DFT results

* reaction CH3OH* → CH3* + OH* on Ru(0001) precovered with 1.3 (EtCp) per nm², lateral cell area: 1.59 nm²: r2SCAN+rVV10//rev-vdW-DF2 (remark: not checked against measurements) reaction energy at infinite separation of the adsorbed species -1.01 eV